We ran r2SCAN meta-GGA on the O-on-P substitutional defect at the interface of In0.5Al0.5P on (001)-oriented In0.5Ga0.5P (1.55×10¹⁴ per cm²) and found that its segregation energy E_seg from the In0.5Ga0.5P interior is -0.89 eV, its segregation energy E_seg from the In0.5Al0.5P interior is -0.01 eV, its impurity energy difference (In0.5Al0.5P bulk minus In0.5Ga0.5P bulk) is -0.88 eV and its band offset shift (In0.5Al0.5P − In0.5Ga0.5P) is 0.01 eV.
When Ge_Si substitutional impurity at the TiN(111)∥Si(111) interface (1.95×10¹⁴ per cm²) is calculated with r2SCAN meta-GGA (remark: an idealized interface; this method failed its lab check), the segregation energy relative to bulk silicon is -0.03 eV and the Schottky barrier height change for electrons relative to the clean interface is -0.01 eV.
When O as an interstitial at the interface of GaAs on Ge(001) (0.78×10¹⁴ per cm²) is calculated with r2SCAN meta-GGA (remark: a nearly equal site gives another shift), the segregation energy relative to bulk germanium is -0.07 eV, the segregation energy E_seg from the GaAs interior is -0.55 eV and the band offset shift (GaAs − Ge) is 0.03 eV.
We ran r2SCAN meta-GGA on Sc in place of Ti at the interface of C49-TiSi2(021) on Si(110) (1.19×10¹⁴ per cm²) (remark: the contact is strongly strained; an idealized interface; this method failed its lab check) and found that its dopant segregation energy, C49-TiSi2 bulk to interface is -0.82 eV.
When Sc in place of Al or Ga at the interface of AlAs on GaAs(001) (1.56×10¹⁴ per cm²) is calculated with HSE06 hybrid DFT, the segregation energy E_seg from the GaAs interior is -0.11 eV, the segregation energy E_seg from the AlAs interior is 0.04 eV, the impurity energy difference (AlAs bulk minus GaAs bulk) is -0.15 eV and the band offset shift (AlAs − GaAs) is 0.04 eV.
When As in place of Si at the interface of MoSi2(001) on Si(110) (0.8×10¹⁴ per cm²) is calculated with r2SCAN meta-GGA (remark: a nearly equal site gives another shift; the contact is strongly strained; the reference site may not be converged; an idealized interface; this method failed its lab check), the segregation energy relative to bulk silicon is -0.67 eV and the segregation energy E_seg from the MoSi2 interior is -0.99 eV.
We ran HSE06 hybrid DFT on interstitial H at the ZrB2(0001)/GaN(0001) interface (2.85×10¹⁴ per cm²) (remark: the reference site may not be converged; a lone dopant may differ; an idealized interface; the same calculation in r2SCAN failed its lab check on Si and Ge) and found that its segregation energy E_seg from the ZrB2 interior is -1.88 eV.
When substitutional B on the Ga or In site at the In0.25Ga0.75As/GaAs(001) heterointerface (1.56×10¹⁴ per cm²) is calculated with r2SCAN meta-GGA, the segregation energy E_seg from the GaAs interior is -0.08 eV, the segregation energy E_seg from the In0.25Ga0.75As interior is 0.00 eV, the impurity energy difference (In0.25Ga0.75As bulk minus GaAs bulk) is -0.08 eV and the band offset shift (In0.25Ga0.75As − GaAs) is 0.00 eV.
We ran HSE06 hybrid DFT on substitutional Se on Ge or Si sites at the Si0.75Ge0.25/Si(110) interface (1.19×10¹⁴ per cm²) (remark: the alloy is an ordered stand-in) and found that its segregation energy relative to bulk silicon is -0.06 eV, its segregation energy E_seg from the Si0.75Ge0.25 interior is 0.02 eV and its partition energy in Si0.75Ge0.25 relative to Si is -0.08 eV.
We ran r2SCAN meta-GGA on (212)-oriented NiGe contact on (001)-oriented germanium, with gallium substituted for germanium at the interface (0.78×10¹⁴ per cm²) (remark: the contact is strongly strained; an idealized interface; this method failed its lab check) and found that its segregation energy relative to bulk germanium is -0.49 eV and its segregation energy E_seg from the NiGe interior is -0.18 eV.
We ran r2SCAN meta-GGA on Co substituting for Ti at the TiC(111)/4H-SiC(0001) interface (0.76×10¹⁴ per cm²) (remark: an idealized interface; this method failed its lab check on Si and Ge) and found that its segregation energy E_seg from the TiC interior is -2.25 eV and its Schottky barrier height change for electrons relative to the clean interface is -0.04 eV.
When Pt in place of W at the interface of WSi2(110) on Si(111) (1.95×10¹⁴ per cm²) is calculated with r2SCAN meta-GGA (remark: another sort of site lies lower; the contact is strongly strained; a lone dopant may differ; an idealized interface; this method failed its lab check), the segregation energy E_seg from the WSi2 interior is -1.87 eV.
When C_P substitutional defect at the interface between Au(001) and InP(001) (0.72×10¹⁴ per cm²) is calculated with r2SCAN meta-GGA (remark: the reference site may not be converged; an idealized interface; this method failed its lab check on Si and Ge), the segregation energy E_seg from the InP interior is -0.41 eV.